Simulation summary

Formula; Case; Method; Remark; Ru-C distance in the transition state (breaking bond) [Å]; Magnitude of the transition state's imaginary frequency (rigid slab) [cm-1]; Net Bader charge on the adsorbate in the transition state [e]; Zero-point correction to the forward barrier [eV]
reaction Ru(chd)* → Ru* + chd* on Ru(10-11); chd: 1,3-cyclohexadiene; rev-vdW-DF2; DFT didn't follow the whole path; 3.21; 64; -0.36; -0.10